initially clean buckled-dimer Si(100)-p(2×2) with 16.9 F atoms added per nm², one impact of a neutral 25 eV Ar atom, perpendicular incidence, target point 0.1 Å from the highest Si, line 1.43 Å from F lying 0.7 Å above the top and 1.53 Å from F lying 0.7 Å above the top, substrate at 0 K / PBEsol on r2SCAN geometries (remark: not checked against measurements; one trajectory, not a mean) / net impact-induced energy change after slab relaxation, counting departed species at rest and taking the unimpacted slab plus free projectile as zero: 4.05 eV